Relaxed structures from a DFT study of Ga on Si's site near the interface of SiO2 on Si(001) (model 3)

They can include metastable forms and reference structures, such as a clean host or a free molecule. Learned potentials proposed many of the starting structures, and made any amorphous part.

A periodic cell (GaH12O138Si265, charge -1), relaxed in HSE06:
416
Lattice="10.8886 10.8886 0 -10.8886 10.8886 0 0.5359 0.1607 30.0152" pbc="T T T"
O -8.118 8.147 0.242
O 2.807 8.196 0.179
O -2.567 2.713 0.271
O -2.54 13.662 0.358
Si 1.647 7.107 0.628
Si -6.997 9.309 0.604
Si 3.931 9.311 0.648
Si -6.466 15.013 0.624
Si 4.399 15.006 0.643
Si -9.561 12.175 0.744
Si 1.621 17.958 0.658
Si -1.448 3.783 0.844
Si -3.435 7.389 0.804
Si -1.752 9.125 0.784
Si 1.287 12.179 0.75
Si -3.616 12.494 0.808
Si 7.248 12.46 0.783
Si -3.411 18.275 0.805
Si -1.724 20.008 0.767
Si -1.411 14.698 0.911
Si 2.828 5.415 1.852
Si -5.325 8.231 1.942
Si 2.823 16.293 1.885
Si -2.561 5.524 1.992
Si 0.084 8.218 1.997
Si 5.585 8.208 1.96
Si -8.056 10.901 2.01
Si 2.827 10.916 1.997
Si -2.548 16.431 2.029
Si 0.081 19.099 2.019
Si -2.585 10.872 2.137
Si 8.303 10.855 2.11
Si -5.211 13.68 2.077
Si 5.674 13.664 2.067
Si 0.057 2.62 2.179
Si 0.072 13.508 2.233
Si 1.495 4.092 3.326
Si -6.66 6.776 3.271
Si 4.223 6.762 3.272
Si -6.659 12.284 3.337
Si 4.229 12.277 3.341
Si -3.908 4.17 3.41
Si -1.171 6.792 3.397
Si -9.434 9.572 3.381
Si -4.049 9.572 3.414
Si 1.456 9.567 3.372
Si 6.845 9.572 3.418
Si 1.511 14.974 3.364
Si -3.911 15.066 3.424
Si -1.174 17.698 3.431
Si 9.637 12.168 3.525
Si -1.244 12.155 3.558
Si 2.859 8.153 4.65
Si 0.17 5.434 4.745
Si -5.331 5.479 4.732
Si -8.033 8.153 4.655
Si -2.613 8.173 4.698
Si -8.031 13.63 4.701
Si 2.871 13.624 4.725
Si -5.329 16.371 4.743
Si -2.614 19.072 4.723
Si -2.596 2.744 4.766
Si 0.157 10.849 4.846
Si -5.354 10.938 4.771
Si 5.537 10.936 4.774
Si -2.594 13.635 4.776
Si 0.174 16.326 4.763
Si 0.138 21.743 4.833
Si -1.204 4.079 6.102
Si -3.956 6.827 6.088
Si 1.525 6.814 6.073
Si -6.71 9.526 6.066
Si -1.257 9.494 6.119
Si 4.18 9.522 6.069
Si -9.386 12.272 6.097
Si -3.972 12.284 6.117
Si 1.514 12.264 6.114
Si 6.919 12.286 6.117
Si -6.68 14.989 6.082
Si -1.204 14.969 6.112
Si 4.221 14.99 6.091
Si -3.964 17.723 6.101
Si 1.529 17.706 6.084
Si -1.26 20.398 6.131
Si -2.588 5.444 7.431
Si 0.133 8.143 7.44
Si -5.328 8.191 7.44
Si -8.05 10.888 7.442
Si -2.589 16.337 7.435
Si 0.132 19.038 7.444
Si 0.139 2.72 7.472
Si 2.865 5.46 7.456
Si 5.558 8.195 7.452
Si -2.602 10.901 7.456
Si 2.848 10.883 7.454
Si 8.283 10.907 7.467
Si -5.326 13.641 7.457
Si 0.142 13.608 7.476
Si 5.57 13.64 7.465
Si 2.868 16.348 7.461
Si 1.506 4.085 8.808
Si -1.219 6.784 8.793
Si 4.219 6.824 8.826
Si 1.473 9.522 8.799
Si -3.977 9.552 8.808
Si 6.91 9.556 8.817
Si -1.236 12.25 8.829
Si -6.689 12.265 8.78
Si 4.207 12.263 8.788
Si 9.652 12.256 8.834
Si -3.945 14.986 8.807
Si 1.508 14.973 8.812
Si 6.95 14.986 8.813
Si -1.221 17.678 8.795
Si 4.224 17.714 8.824
Si 1.473 20.417 8.798
Si -2.601 8.152 10.114
Si -2.601 19.044 10.119
Si 0.137 5.427 10.158
Si 2.836 8.185 10.176
Si -5.344 10.935 10.152
Si 0.128 10.875 10.172
Si 5.547 10.936 10.163
Si -8.017 13.616 10.165
Si -2.602 13.622 10.187
Si 2.873 13.615 10.168
Si 8.289 13.624 10.196
Si -5.291 16.345 10.17
Si 0.137 16.317 10.156
Si 5.599 16.346 10.171
Si 2.838 19.076 10.172
Si 0.128 21.766 10.174
Si -1.214 4.091 11.54
Si -3.926 6.815 11.523
Si 1.499 6.773 11.516
Si -1.264 9.494 11.483
Si 9.626 9.497 11.487
Si -6.702 9.591 11.511
Si 4.185 9.588 11.515
Si -9.372 12.242 11.507
Si 1.516 12.239 11.506
Si -4.013 12.289 11.54
Si 6.879 12.29 11.548
Si -6.642 14.977 11.525
Si -1.217 14.978 11.534
Si 4.247 14.977 11.527
Si -3.927 17.702 11.523
Si 1.5 17.664 11.513
Si 0.168 2.706 12.847
Si 0.069 8.091 12.825
Si -5.317 8.221 12.799
Si 5.573 8.218 12.802
Si -2.675 10.841 12.796
Si 8.218 10.842 12.804
Si 0.165 13.593 12.842
Si 0.072 18.981 12.826
Si 2.91 5.447 12.882
Si -2.571 5.453 12.911
Si -8.041 10.925 12.936
Si 2.845 10.922 12.938
Si -2.57 16.34 12.908
Si 2.905 16.335 12.88
Si -5.329 13.665 12.979
Si 5.558 13.664 12.982
Si -1.287 12.198 14.05
Si 1.433 9.437 14.12
Si 9.603 12.203 14.058
Si 1.434 20.33 14.119
Si 1.562 4.048 14.208
Si 4.279 6.887 14.192
Si -4.008 9.523 14.232
Si 6.882 9.519 14.234
Si 1.555 14.936 14.206
Si 4.273 17.779 14.185
Si -1.233 6.792 14.314
Si -3.922 15.048 14.33
Si 6.964 15.049 14.33
Si -1.229 17.677 14.312
Si -6.693 12.298 14.366
Si 4.194 12.294 14.366
Si -0.008 10.75 15.375
Si 10.884 10.755 15.379
Si 2.817 8.172 15.51
Si -2.507 13.559 15.505
Si 8.376 13.562 15.512
Si 2.818 19.065 15.509
Si 0.215 5.387 15.559
Si -5.135 5.762 15.631
Si 5.764 5.76 15.643
Si -2.646 8.187 15.625
Si 8.249 8.183 15.623
Si 0.213 16.273 15.566
Si 3.038 2.973 15.743
Si -5.308 10.9 15.654
Si 5.578 10.894 15.652
Si 3.029 13.855 15.737
O 1.056 0.872 16.116
O 1.055 11.765 16.097
Si -0.779 3.649 16.751
Si -0.78 14.531 16.756
Si 4.203 15.515 16.836
Si 4.213 4.63 16.852
Si 1.784 6.556 16.863
Si -6.879 9.634 16.874
Si 4.012 9.624 16.876
Si 9.391 9.749 16.874
Si -1.501 9.751 16.88
Si -3.625 12.04 16.893
Si 7.259 12.032 16.894
Si 1.784 17.45 16.864
Si 0.818 2.019 17.233
O 2.333 2.612 17.233
Si -3.996 7.127 17.237
Si 6.916 7.123 17.247
Si 0.817 12.895 17.232
O 2.33 13.493 17.231
O 3.005 5.606 17.402
O -2.548 10.908 17.404
O 8.343 10.905 17.401
O 3.002 16.493 17.396
H -7.792 10.571 17.584
H 3.104 10.558 17.596
H -1.177 4.043 18.113
O -5.882 14.897 18.128
H -1.194 14.923 18.114
O 4.998 14.882 18.103
O 1.049 7.197 18.163
O -0.912 8.982 18.201
O -4.147 12.892 18.18
O 6.726 12.869 18.187
O 1.061 18.095 18.17
O -0.907 19.872 18.196
Si -5.523 8.534 18.381
Si 5.391 8.534 18.371
O 0.303 1.273 18.569
O 0.31 12.118 18.555
O -3.349 4.427 18.846
Si 6.288 14.276 18.848
O -1.351 6.43 18.919
Si -0.289 7.666 18.922
Si -4.588 14.287 18.865
O -3.344 15.336 18.889
O -1.332 17.321 18.927
Si -0.28 18.562 18.924
Si -2.921 5.991 19.083
Si -2.902 16.895 19.124
O -4.901 9.797 19.244
O 6 9.816 19.219
O -6.153 7.515 19.51
O 4.801 7.513 19.519
Si 0.026 12.103 20.141
Si 0.026 1.253 20.154
O 5.812 13.999 20.349
O 0.15 8.108 20.41
O -5.049 13.983 20.364
O 0.144 19.017 20.413
O -1.562 12.024 20.492
O 9.326 12.084 20.512
O 0.669 2.598 20.739
O -3.203 6.256 20.667
Si -5.226 10.368 20.733
Si 5.65 10.404 20.694
O 0.701 10.746 20.73
O -10.205 10.77 20.725
O 4.647 11.665 20.704
O 0.647 13.466 20.708
O -3.143 17.172 20.717
O -6.205 11.648 20.769
O -7.626 13.808 21.01
O 3.232 13.833 20.996
Si -6.341 7.64 21.121
Si 4.6 7.664 21.125
Si -6.159 13.2 21.23
Si 4.693 13.208 21.197
O 7.027 10.912 21.343
Si 0.053 9.404 21.373
O -3.836 10.842 21.375
O 1.567 15.831 21.431
Si 0.024 20.321 21.362
O 1.637 4.936 21.482
O 3.09 7.217 21.466
O -5.968 9.166 21.535
O 4.923 9.207 21.514
O 3.026 18.123 21.476
Si 1.813 3.314 21.615
O -1.522 9.673 21.633
O 9.33 9.703 21.59
Si -2.279 11.101 21.63
Si 8.586 11.138 21.612
Si 1.77 14.213 21.585
O -5.383 6.638 21.934
O 5.579 6.719 21.978
Si -3.9 6.036 22.117
Si -3.839 16.984 22.176
Si 2.309 16.953 22.331
Si 2.419 6.048 22.358
O -3.96 4.483 22.579
O -3.912 15.432 22.639
O 5.186 13.35 22.732
O 0.808 9.117 22.76
O -5.662 13.392 22.755
O 0.75 20.055 22.765
O 1.595 2.771 23.112
O 3.575 5.238 23.14
O -2.096 11.818 23.052
O 8.751 11.809 23.06
O 1.542 13.678 23.085
O 3.444 16.128 23.131
O -3.153 6.841 23.291
O 1.321 17.601 23.423
O -3.102 17.818 23.352
O 1.495 6.708 23.491
Si 6.166 14.334 23.569
Si -4.668 14.354 23.6
H 1.963 14.108 23.835
H 2.019 3.203 23.859
Si 0.685 8.024 23.941
Si 0.668 18.977 23.96
O -0.826 7.565 24.118
O -0.854 18.669 24.327
O -3.647 13.411 24.403
O 7.189 13.417 24.41
Si -2.784 12.046 24.494
Si 8.095 12.083 24.502
Si -2.272 7.112 24.616
O 5.3 15.181 24.638
Si 3.973 5.095 24.694
O -5.521 15.184 24.694
Si 3.901 15.975 24.663
Si -2.289 18.101 24.724
O -3.682 10.744 24.853
O 7.198 10.796 24.938
O 1.405 19.56 25.248
O 2.755 4.22 25.32
O 1.238 8.641 25.308
O 2.719 15.075 25.325
O 4.053 17.415 25.344
O 4.127 6.549 25.366
O -2.145 5.746 25.494
O -2.872 8.3 25.506
O -1.574 12.304 25.536
O 9.316 12.349 25.519
O -2.139 16.707 25.543
O -5.396 8.745 25.643
O 7.913 8.347 25.665
O 5.409 8.869 25.727
H 2.764 10.594 25.81
Si -3.937 9.474 25.863
Si 6.868 9.557 25.934
H -8.032 10.643 25.875
O 0.744 2.727 26.151
O 0.726 13.58 26.185
Si -6.317 7.648 26.399
Si 4.535 7.69 26.438
Si 2.086 9.447 26.423
Si -8.704 9.464 26.426
Si -0.728 2.242 26.647
Si 2.012 3.612 26.626
Si 2.002 14.455 26.635
Si -0.765 13.113 26.664
O -1.537 3.6 27.024
Si -1.933 5.176 26.994
O -7.608 8.408 27.012
O 3.199 8.401 27.009
O -1.568 14.489 27.002
Si -1.952 16.066 27.02
O -3.788 9.975 27.353
O 6.913 10.187 27.435
O 3.09 13.515 27.368
O -7.833 13.579 27.413
O 5.276 15.026 27.43
O -5.758 15.225 27.419
O 1.569 4.854 27.547
O -5.506 6.816 27.538
O -5.458 12.536 27.526
O 1.117 20.838 27.548
O 5.404 6.957 27.6
O 1.092 9.985 27.579
O 1.594 15.678 27.595
O -0.757 6.044 27.723
O -3.31 5.352 27.808
O 5.343 12.326 27.767
O -3.342 16.263 27.806
O -0.75 16.888 27.763
O -0.518 1.172 27.851
O -0.551 12.08 27.897
Si 4.547 13.706 28.034
Si -6.317 13.78 27.967
Si 6.004 16.325 28.101
Si -4.915 16.414 28.121
Ga -4.719 11.117 28.393
Si 6.14 11.119 28.51
Si 0.543 5.556 28.566
Si 0.122 10.78 28.601
Si 11.065 10.773 28.57
Si 0.558 16.407 28.594
O -0.948 9.737 29.228
O 9.968 9.755 29.213
O 1.352 6.735 29.32
O -5.982 10.148 29.27
O 5.101 10.188 29.332
O 1.354 17.604 29.329
H -3.162 7.282 29.389
H -3.146 18.167 29.392
O 7.201 11.826 29.496
O -3.578 11.885 29.545
O 0.015 4.462 29.624
O -6.416 14.028 29.58
O 4.402 14.007 29.619
O 5.771 5.406 29.733
O 0.056 15.334 29.678
O 5.76 16.235 29.709
H 2.461 2.409 29.835
H 2.376 13.287 29.799
O -9.885 11.274 29.856
O 0.951 11.26 29.901
